Task: estimate the r²SCAN with HSE06 band edges result for a Cl substitutional on S in CaCu2S2 (P-3m1, #164) (remark: further charges may be stable).
Answer: (+1/−1) level relative to the valence band maximum 2.38 eV and (+1/−1) level's depth below the conduction band minimum 0.04 eV